Crystal & Space group & Case & Theory & Remark & E$_{surf}$ [J m-2] \\
\hline
Fe$_3$CoSi$_4$ (iron cobalt silicide) & No. 1 & (1$\bar{2}$0) slab & r2SCAN & - & 2.14 \\
Tc$_5$Si$_3$ (technetium silicide) & No. 140 & (001) slab & r2SCAN & - & 2.26 \\
HfTaAs$_2$ (hafnium tantalum arsenide) & No. 187 & (11$\bar{2}$4) slab & r2SCAN+rVV10 & - & 1.95 \\
FePt$_2$TaO$_8$ (iron platinum tantalum oxide) & No. 71 & (301) slab & r2SCAN+U & - & 1.46 \\
CoNiPtSi6 & Imm2 & (110) surface, no spin & r2SCAN & - & 1.19 \\
B$_6$Mg$_4$O$_{12}$Te & No. 217 & (111) slab & r2SCAN & - & 1.18 \\
In$_2$SnSe$_4$ (indium tin selenide) & No. 164 & (0001) slab & r2SCAN & - & 0.04 \\
AuCs$_{12}$Li$_5$O$_{24}$Ta$_6$ & No. 8 & (010) slab & r2SCAN & - & 0.42 \\
Hf-Ta-Co compound HfTaCo & No. 127 & (100) slab, without spin polarization & r2SCAN & - & 2.41 \\
Ru-Pt compound RuPt$_5$ & No. 123 & (103) slab & r2SCAN & - & 1.86 \\
Mg$_3$PbO (magnesium lead oxide) & No. 221 & (111) slab & r2SCAN+rVV10 & - & 0.87 \\
PbLa$_2$S$_4$ (lead lanthanum sulfide) & No. 122 & (100) slab, different surface termination & r2SCAN+rVV10 & may be polar & 0.92 \\
3R-molybdenum ditelluride & - & (01$\bar{1}$5) slab & r2SCAN+rVV10 & may be polar & 0.81 \\
Sc$_3$SeTe$_2$ & No. 166 & (01$\bar{1}$8) slab & r2SCAN & - & 0.66 \\
NaCu$_3$O$_2$ (sodium copper oxide) & No. 72 & (010) slab & r2SCAN & - & 0.44 \\
CoAlSi6 & R-3 & (12-32) surface, no spin & r2SCAN & - & 1.22 \\
AsCd$_2$GaS$_2$ & No. 31 & (100) slab & r2SCAN+rVV10 & - & 0.65 \\
HgCd2 & P63/mmc & (11-21) surface & r2SCAN+rVV10 & - & 0.67 \\
CuTaO$_3$ (copper tantalum oxide) & No. 12 & (111) slab & r2SCAN+U & perhaps lowered by a distortion & 0.76 \\
WN (tungsten mononitride) & No. 221 & (100) slab & r2SCAN & - & 2.21 \\
V$_3$B$_2$ (vanadium boride) & No. 127 & (201) slab & r2SCAN & - & 3.49 \\
Mg5Pd5Sb & Pmm2 & (010) surface & r2SCAN+rVV10 & - & 1.24 \\
AlB$_6$Mg$_3$O & No. 160 & (01$\bar{1}$8) slab & r2SCAN & - & 1.96 \\
HgCd$_3$Se$_4$ (mercury cadmium selenide) & No. 31 & (230) slab & r2SCAN+rVV10 & - & 0.38 \\